Calculated properties

hydrogen interstitial defect in amorphous In-Ga-Zn oxide of metal composition In:Ga:Zn = 3:1:1 (averaged over sites) was studied in HSE06 (relaxed in HSE06) + transition-state theory with r²SCAN prefactors (remark: a learned potential made the glass; not checked against measurements; in r2SCAN it would probably ionise first at some sites), where its log10 of the lowest-barrier hop's rate per second (charge -1, H moves among the metals, at 100 °C) equals 3.0, its log10 of the lowest-barrier hop's rate per second (charge -1, H moves among the metals, at 250 °C) equals 5.7 and its log10 of the lowest-barrier hop's rate per second (charge -1, H moves among the metals, at 400 °C) equals 7.3.
Within HSE06 (relaxed in HSE06) + transition-state theory with r²SCAN prefactors, H interstitial in amorphous In-Zn-O (In:Zn = 5:1) (averaged over sites) (remark: a learned potential made the glass; not checked against measurements; in r2SCAN it would probably ionise first at most sites; a larger cell would probably lower r2SCAN's barrier at some sites) is found to have a log10 of the lowest-barrier hop's rate per second (charge -1, H moves among the metals, at 100 °C) of 1.8, a log10 of the lowest-barrier hop's rate per second (charge -1, H moves among the metals, at 250 °C) of 5.0 and a log10 of the lowest-barrier hop's rate per second (charge -1, H moves among the metals, at 400 °C) of 6.8.
Within HSE06 + transition-state theory with r²SCAN prefactors, a V_O filled by two H in amorphous In-Ga-Zn-O, In:Ga:Zn = 10:1:1 (averaged over sites) (remark: a learned potential made the glass; not checked against measurements; a larger cell would probably lower r2SCAN's barrier at most sites) is found to have a log10 of the lowest-barrier hop's rate per second (charge 0, from two H on metals to H2, at 100 °C) of -3.9, a log10 of the lowest-barrier hop's rate per second (charge 0, from two H on metals to H2, at 250 °C) of 1.0 and a log10 of the lowest-barrier hop's rate per second (charge 0, from two H on metals to H2, at 400 °C) of 3.8.
O-site vacancy in amorphous quaternary In–Ga–Zn–O, In:Ga:Zn = 4:1:1 (averaged over sites) was studied in HISS + transition-state theory with r²SCAN prefactors (remark: a learned potential made the glass; not checked against measurements), where its log10 of the lowest-barrier hop's rate per second (charge +2, the vacancy moves, at 100 °C) equals 4.4, its log10 of the lowest-barrier hop's rate per second (charge +2, the vacancy moves, at 250 °C) equals 6.9 and its log10 of the lowest-barrier hop's rate per second (charge +2, the vacancy moves, at 400 °C) equals 8.3.
interstitial H in amorphous InGaZnO4 of low density (5.24 g/cm³) (mean over sites) was studied in HSE06 (relaxed in HSE06) + transition-state theory with r²SCAN prefactors (remark: a learned potential made the glass; not checked against measurements), where its log10 of the lowest-barrier hop's rate per second (charge +1, the proton moves to another O, at 100 °C) equals 4.2, its log10 of the lowest-barrier hop's rate per second (charge +1, the proton moves to another O, at 250 °C) equals 6.7 and its log10 of the lowest-barrier hop's rate per second (charge +1, the proton moves to another O, at 400 °C) equals 8.1.
an O vacancy holding two H in amorphous Ga-Zn oxide (Ga:Zn = 1:1) (mean over sites) was studied in HSE06 (relaxed in HSE06) + transition-state theory with r²SCAN prefactors (remark: a learned potential made the glass; not checked against measurements), where its log10 of the lowest-barrier hop's rate per second (charge 0, H moves among the metals, at 100 °C) equals -0.3, its log10 of the lowest-barrier hop's rate per second (charge 0, H moves among the metals, at 250 °C) equals 3.6 and its log10 of the lowest-barrier hop's rate per second (charge 0, H moves among the metals, at 400 °C) equals 5.8.
Within DD-PBE0 + transition-state theory with r²SCAN prefactors, an interstitial H2 molecule in amorphous In-Zn oxide (In:Zn = 2:1) (mean over sites beside voids) (remark: a learned potential made the glass; not checked against measurements; only 4 of 8 sites gave a value) is found to have a log10 of the lowest-barrier hop's rate per second (charge 0, H2 moves to another place, at 100 °C) of 0.3, a log10 of the lowest-barrier hop's rate per second (charge 0, H2 moves to another place, at 250 °C) of 3.7 and a log10 of the lowest-barrier hop's rate per second (charge 0, H2 moves to another place, at 400 °C) of 5.6.
an O vacancy holding two H in amorphous In-Ga oxide (In:Ga = 1:5) (mean over sites) was studied in HISS + transition-state theory with r²SCAN prefactors (remark: a learned potential made the glass; not checked against measurements), where its log10 of the lowest-barrier hop's rate per second (charge 0, H moves among the metals, at 100 °C) equals -1.6, its log10 of the lowest-barrier hop's rate per second (charge 0, H moves among the metals, at 250 °C) equals 2.6 and its log10 of the lowest-barrier hop's rate per second (charge 0, H moves among the metals, at 400 °C) equals 4.9.
an interstitial H2 molecule in amorphous In-Ga-Zn oxide (In:Ga:Zn = 2:3:1) (mean over sites beside voids) was studied in HISS + transition-state theory with r²SCAN prefactors (remark: a learned potential made the glass; not checked against measurements), where its log10 of the lowest-barrier hop's rate per second (charge 0, from H2 to one H on metal and a hydroxyl, at 100 °C) equals 3.4, its log10 of the lowest-barrier hop's rate per second (charge 0, from H2 to one H on metal and a hydroxyl, at 250 °C) equals 5.8 and its log10 of the lowest-barrier hop's rate per second (charge 0, from H2 to one H on metal and a hydroxyl, at 400 °C) equals 7.1.
Within HISS + transition-state theory with r²SCAN prefactors, an O vacancy capturing one H in amorphous In-Zn-O (In:Zn = 1:3) (averaged over sites) (remark: a learned potential made the glass; not checked against measurements; in r2SCAN it would probably ionise first at some sites) is found to have a log10 of the lowest-barrier hop's rate per second (charge +1, from H on metal to a hydroxyl, at 100 °C) of -5.3, a log10 of the lowest-barrier hop's rate per second (charge +1, from H on metal to a hydroxyl, at 250 °C) of -0.1 and a log10 of the lowest-barrier hop's rate per second (charge +1, from H on metal to a hydroxyl, at 400 °C) of 2.9.
Within HSE06 (relaxed in HSE06) + transition-state theory with r²SCAN prefactors, a V_O filled by two H in amorphous In-Ga-Zn-O, In:Ga:Zn = 4:2:3 (averaged over sites) (remark: a learned potential made the glass; not checked against measurements; in r2SCAN it would probably ionise first at some sites; a larger cell would probably lower r2SCAN's barrier at some sites) is found to have a log10 of the lowest-barrier hop's rate per second (charge 0, from two H on metals to one H on metal and a hydroxyl, at 100 °C) of 0.9, a log10 of the lowest-barrier hop's rate per second (charge 0, from two H on metals to one H on metal and a hydroxyl, at 250 °C) of 4.3 and a log10 of the lowest-barrier hop's rate per second (charge 0, from two H on metals to one H on metal and a hydroxyl, at 400 °C) of 6.3.
interstitial H in amorphous In-Ga oxide (In:Ga = 1:2) (mean over sites) was studied in HSE06 (relaxed in HSE06) + transition-state theory with r²SCAN prefactors (remark: a learned potential made the glass; not checked against measurements; in r2SCAN it would probably ionise first at some sites), where its log10 of the lowest-barrier hop's rate per second (charge -1, H moves among the metals, at 100 °C) equals 0.9, its log10 of the lowest-barrier hop's rate per second (charge -1, H moves among the metals, at 250 °C) equals 4.4 and its log10 of the lowest-barrier hop's rate per second (charge -1, H moves among the metals, at 400 °C) equals 6.3.
Within DD-PBE0 + transition-state theory with r²SCAN prefactors, an O vacancy in amorphous In-Ga-Zn oxide (In:Ga:Zn = 1:3:6) (mean over sites) (remark: a learned potential made the glass; not checked against measurements; in r2SCAN it would probably ionise first at most sites; a larger cell would probably lower r2SCAN's barrier at most sites) is found to have a log10 of the lowest-barrier hop's rate per second (charge 0, the vacancy moves, at 100 °C) of -9.4, a log10 of the lowest-barrier hop's rate per second (charge 0, the vacancy moves, at 250 °C) of -2.7 and a log10 of the lowest-barrier hop's rate per second (charge 0, the vacancy moves, at 400 °C) of 1.1.
hydrogen interstitial defect in amorphous In-Ga-Zn oxide of metal composition In:Ga:Zn = 1:1:4 (averaged over sites) was studied in DD-PBE0 + transition-state theory with r²SCAN prefactors (remark: a learned potential made the glass; not checked against measurements; in r2SCAN it would probably ionise first at some sites), where its log10 of the lowest-barrier hop's rate per second (charge -1, H moves among the metals, at 100 °C) equals 3.3, its log10 of the lowest-barrier hop's rate per second (charge -1, H moves among the metals, at 250 °C) equals 6.1 and its log10 of the lowest-barrier hop's rate per second (charge -1, H moves among the metals, at 400 °C) equals 7.6.
Within HSE06 (relaxed in HSE06) + transition-state theory with r²SCAN prefactors, an O vacancy capturing one H in amorphous In-Ga-O (In:Ga = 3:1) (averaged over sites) (remark: a learned potential made the glass; not checked against measurements; in r2SCAN it would probably ionise first at some sites) is found to have a log10 of the lowest-barrier hop's rate per second (charge +1, from H on metal to a hydroxyl, at 100 °C) of -1.8, a log10 of the lowest-barrier hop's rate per second (charge +1, from H on metal to a hydroxyl, at 250 °C) of 2.5 and a log10 of the lowest-barrier hop's rate per second (charge +1, from H on metal to a hydroxyl, at 400 °C) of 4.9.
Within r²SCAN + transition-state theory, an O vacancy capturing one H in amorphous Ga-Zn-O (Ga:Zn = 1:2) (averaged over sites) (remark: a learned potential made the glass; not checked against measurements) is found to have a log10 of the lowest-barrier hop's rate per second (charge +1, from H on metal to a hydroxyl, at 100 °C) of -2.5, a log10 of the lowest-barrier hop's rate per second (charge +1, from H on metal to a hydroxyl, at 250 °C) of 1.9 and a log10 of the lowest-barrier hop's rate per second (charge +1, from H on metal to a hydroxyl, at 400 °C) of 4.5.
interstitial H in amorphous In-Ga-Zn oxide (In:Ga:Zn = 5:1:6) (mean over sites) was studied in HSE06 (relaxed in HSE06) + transition-state theory with r²SCAN prefactors (remark: a learned potential made the glass; not checked against measurements; in r2SCAN it would probably ionise first at some sites), where its log10 of the lowest-barrier hop's rate per second (charge -1, H moves among the metals, at 100 °C) equals 2.6, its log10 of the lowest-barrier hop's rate per second (charge -1, H moves among the metals, at 250 °C) equals 5.6 and its log10 of the lowest-barrier hop's rate per second (charge -1, H moves among the metals, at 400 °C) equals 7.3.
an O vacancy capturing one H in amorphous Ga-Zn-O (Ga:Zn = 5:1) (averaged over sites) was studied in DD-PBE0 + transition-state theory with r²SCAN prefactors (remark: a learned potential made the glass; not checked against measurements), where its log10 of the lowest-barrier hop's rate per second (charge +1, H moves among the metals, at 100 °C) equals -7.3, its log10 of the lowest-barrier hop's rate per second (charge +1, H moves among the metals, at 250 °C) equals -1.4 and its log10 of the lowest-barrier hop's rate per second (charge +1, H moves among the metals, at 400 °C) equals 1.8.
Within DD-PBE0 + transition-state theory with r²SCAN prefactors, an O vacancy holding one H in amorphous In-Sn-Zn oxide (In:Sn:Zn = 3:1:2) (mean over sites) (remark: a learned potential made the glass; not checked against measurements; in r2SCAN it would probably ionise first at some sites) is found to have a log10 of the lowest-barrier hop's rate per second (charge +1, from H on metal to a hydroxyl, at 100 °C) of -1.2, a log10 of the lowest-barrier hop's rate per second (charge +1, from H on metal to a hydroxyl, at 250 °C) of 2.8 and a log10 of the lowest-barrier hop's rate per second (charge +1, from H on metal to a hydroxyl, at 400 °C) of 5.2.
Within DD-PBE0 + transition-state theory with r²SCAN prefactors, interstitial H in amorphous In-Ga-Zn oxide (In:Ga:Zn = 2:2:1) (mean over sites) (remark: a learned potential made the glass; not checked against measurements; only 11 of 32 sites gave a value; in r2SCAN it would probably ionise first at some sites; a larger cell would probably lower r2SCAN's barrier at most sites) is found to have a log10 of the lowest-barrier hop's rate per second (charge -1, from H on metal to a hydroxyl, at 100 °C) of -2.3, a log10 of the lowest-barrier hop's rate per second (charge -1, from H on metal to a hydroxyl, at 250 °C) of 2.1 and a log10 of the lowest-barrier hop's rate per second (charge -1, from H on metal to a hydroxyl, at 400 °C) of 4.7.
Within HSE06 + transition-state theory with r²SCAN prefactors, an O vacancy in amorphous In-Ga-Zn oxide (In:Ga:Zn = 1:3:2) (mean over sites) (remark: a learned potential made the glass; not checked against measurements) is found to have a log10 of the lowest-barrier hop's rate per second (charge +2, the vacancy moves, at 100 °C) of 4.4, a log10 of the lowest-barrier hop's rate per second (charge +2, the vacancy moves, at 250 °C) of 6.9 and a log10 of the lowest-barrier hop's rate per second (charge +2, the vacancy moves, at 400 °C) of 8.2.
O vacancy in amorphous In–Zn–O with a cation ratio In:Zn of 1:2 (averaged over sites) was studied in DD-PBE0 + transition-state theory with r²SCAN prefactors (remark: a learned potential made the glass; not checked against measurements), where its log10 of the lowest-barrier hop's rate per second (charge +2, the vacancy moves, at 100 °C) equals 6.7, its log10 of the lowest-barrier hop's rate per second (charge +2, the vacancy moves, at 250 °C) equals 8.6 and its log10 of the lowest-barrier hop's rate per second (charge +2, the vacancy moves, at 400 °C) equals 9.6.
Within HSE06 + transition-state theory with r²SCAN prefactors, an O vacancy holding two H in amorphous In-Ga oxide (In:Ga = 1:1) (averaged over sites) (remark: a learned potential made the glass; not checked against measurements) is found to have a log10 of the lowest-barrier hop's rate per second (charge 0, from two H on metals to one H on metal and a hydroxyl, at 100 °C) of -3.6, a log10 of the lowest-barrier hop's rate per second (charge 0, from two H on metals to one H on metal and a hydroxyl, at 250 °C) of 1.2 and a log10 of the lowest-barrier hop's rate per second (charge 0, from two H on metals to one H on metal and a hydroxyl, at 400 °C) of 3.9.
hydrogen interstitial defect in amorphous In-Ga-Zn oxide of metal composition In:Ga:Zn = 1:4:1 (averaged over sites) was studied in DD-PBE0 + transition-state theory with r²SCAN prefactors (remark: a learned potential made the glass; not checked against measurements; in r2SCAN it would probably ionise first at some sites), where its log10 of the lowest-barrier hop's rate per second (charge -1, H moves among the metals, at 100 °C) equals 0.7, its log10 of the lowest-barrier hop's rate per second (charge -1, H moves among the metals, at 250 °C) equals 4.2 and its log10 of the lowest-barrier hop's rate per second (charge -1, H moves among the metals, at 400 °C) equals 6.2.
a V_O filled by two H in amorphous In-Ga-Zn-O, In:Ga:Zn = 1:2:1 (averaged over sites) was studied in HSE06 (relaxed in HSE06) + transition-state theory with r²SCAN prefactors (remark: a learned potential made the glass; not checked against measurements), where its log10 of the lowest-barrier hop's rate per second (charge 0, H moves among the metals, at 100 °C) equals 3.9, its log10 of the lowest-barrier hop's rate per second (charge 0, H moves among the metals, at 250 °C) equals 6.4 and its log10 of the lowest-barrier hop's rate per second (charge 0, H moves among the metals, at 400 °C) equals 7.8.
hydrogen interstitial defect in amorphous In-Ga-Zn oxide of metal composition In:Ga:Zn = 2:1:2 (averaged over sites) was studied in DD-PBE0 + transition-state theory with r²SCAN prefactors (remark: a learned potential made the glass; not checked against measurements; only 4 of 28 sites gave a value; in r2SCAN it would probably ionise first at some sites; a larger cell would probably lower r2SCAN's barrier at most sites), where its log10 of the lowest-barrier hop's rate per second (charge -1, from H on metal to a hydroxyl, at 100 °C) equals -7.2, its log10 of the lowest-barrier hop's rate per second (charge -1, from H on metal to a hydroxyl, at 250 °C) equals -1.3 and its log10 of the lowest-barrier hop's rate per second (charge -1, from H on metal to a hydroxyl, at 400 °C) equals 2.0.
V_O defect in amorphous In2O3 (averaged over sites) was studied in HSE06 (relaxed in HSE06) + transition-state theory with r²SCAN prefactors (remark: a learned potential made the glass; not checked against measurements), where its log10 of the lowest-barrier hop's rate per second (charge +2, the vacancy moves, at 100 °C) equals 4.4, its log10 of the lowest-barrier hop's rate per second (charge +2, the vacancy moves, at 250 °C) equals 6.8 and its log10 of the lowest-barrier hop's rate per second (charge +2, the vacancy moves, at 400 °C) equals 8.1.
Within DD-PBE0 + transition-state theory with r²SCAN prefactors, interstitial H2 in a-InGaZnO with In:Ga:Zn = 2:1:3 (mean over sites next to voids) (remark: a learned potential made the glass; not checked against measurements) is found to have a log10 of the lowest-barrier hop's rate per second (charge 0, from H2 to one H on metal and a hydroxyl, at 100 °C) of 6.3, a log10 of the lowest-barrier hop's rate per second (charge 0, from H2 to one H on metal and a hydroxyl, at 250 °C) of 8.0 and a log10 of the lowest-barrier hop's rate per second (charge 0, from H2 to one H on metal and a hydroxyl, at 400 °C) of 8.9.
Within HSE06 (relaxed in HSE06) + transition-state theory with r²SCAN prefactors, an O vacancy holding two H in amorphous Ga-Zn oxide (Ga:Zn = 2:1) (averaged over sites) (remark: a learned potential made the glass; not checked against measurements) is found to have a log10 of the lowest-barrier hop's rate per second (charge 0, H moves among the metals, at 100 °C) of 2.1, a log10 of the lowest-barrier hop's rate per second (charge 0, H moves among the metals, at 250 °C) of 5.3 and a log10 of the lowest-barrier hop's rate per second (charge 0, H moves among the metals, at 400 °C) of 7.0.
an interstitial H2 molecule in amorphous In-Ga-Zn oxide (In:Ga:Zn = 3:1:2) (mean over sites beside voids) was studied in HSE06 (relaxed in HSE06) + transition-state theory with r²SCAN prefactors (remark: a learned potential made the glass; not checked against measurements), where its log10 of the lowest-barrier hop's rate per second (charge 0, H2 moves to another place, at 100 °C) equals -1.0, its log10 of the lowest-barrier hop's rate per second (charge 0, H2 moves to another place, at 250 °C) equals 2.7 and its log10 of the lowest-barrier hop's rate per second (charge 0, H2 moves to another place, at 400 °C) equals 4.8.
Within HISS + transition-state theory with r²SCAN prefactors, interstitial H in amorphous In-Zn oxide (In:Zn = 1:1) (mean over sites) (remark: a learned potential made the glass; not checked against measurements) is found to have a log10 of the lowest-barrier hop's rate per second (charge +1, the proton moves to another O, at 100 °C) of 3.7, a log10 of the lowest-barrier hop's rate per second (charge +1, the proton moves to another O, at 250 °C) of 6.3 and a log10 of the lowest-barrier hop's rate per second (charge +1, the proton moves to another O, at 400 °C) of 7.7.
Within HISS + transition-state theory with r²SCAN prefactors, an interstitial H2 molecule in amorphous Ga-Zn oxide (Ga:Zn = 1:5) (mean over sites beside voids) (remark: a learned potential made the glass; not checked against measurements) is found to have a log10 of the lowest-barrier hop's rate per second (charge 0, from H2 to one H on metal and a hydroxyl, at 100 °C) of 4.4, a log10 of the lowest-barrier hop's rate per second (charge 0, from H2 to one H on metal and a hydroxyl, at 250 °C) of 6.5 and a log10 of the lowest-barrier hop's rate per second (charge 0, from H2 to one H on metal and a hydroxyl, at 400 °C) of 7.7.